Computed values

Formula; System; Method; Remark; net Ir atom uptake per ALD cycle at 100 °C [atoms/nm²]
Ir(CH₂CHCH₂)(CO)₃/NH₃ thermal ALD process for Ir on Ir(111); doses: 10 Pa for 2 s then 100 Pa for 10 s, with 5 s purges; a mean-field microkinetic model on r²SCAN+rVV10//rev-vdW-DF2 (worse than guessing on published processes); "this model missed its lab check; the model has no sink for the precursor's carbon, so any that stays limits growth; no growth of Ir, with solid C favoured; that may be false, as this functional puts deposition too far uphill"; 0.00